Simulation summary

1. 4H-SiC in P63mc, Be on Si's site next to vanadium (V, which isn't a vacancy) on Si's site, 4H polytype, charge 0, spin 1/2, on the hexagonal site of Si and the quasi-cubic site of Si, about C1 symmetry, nucleus: Si with 4 C at 1.86 to 1.90 Å, 1.86 Å from the atom with the most spin, the highest in isotropic coupling's size of 3 such: HSE06 hybrid DFT site spin magnetisation (Voronoi-cell integration) 0.007 electrons, net s-electron spin within the atom's projector augmented-wave sphere -0.003 electrons, p-orbital spin population in the atom's PAW sphere -0.004 electrons, d-orbital spin population in the atom's PAW sphere 0.010 electrons
2. monoclinic HfO$_{2}$ in P2$_{1}$/c, vacancy-barium pair (VO–BaHf), charge +1, spin 1/2, on the O site with 3 Hf at a mean 2.08 Å, about C1 symmetry, nucleus: Hf with 7 O at 2.05 to 2.26 Å, 2.25 Å from the atom with the most spin: HSE06 hybrid DFT (remark: this charge is never the stable one) site spin magnetisation (Voronoi-cell integration) -0.007 electrons, p-orbital spin population in the atom's PAW sphere -0.001 electrons, d-orbital spin population in the atom's PAW sphere -0.007 electrons